Within vdW-DF2, magnesium tin oxide (Mg$_3$SnO) (space group Pm-3m) is found to have a computed E$_g$ of 0.0 eV.
Cs1 Se1 Te1 Y1 (space group R3m) (on the lattice of CsAcSeTe) was studied in DFT-HSE06, where its computed E$_g$ equals 2.6 eV.